First-principles data

Formula & Symmetry & Case & Theory & Remark & Adsorption energy of HCOO by RPBE [eV] \\
\hline
tetragonal Cu$_{3}$GeS$_{4}$ & I$\bar{4}$2m & slab: large & RPBE & −0.03 eV and −0.61 eV on other faces & -0.52 \\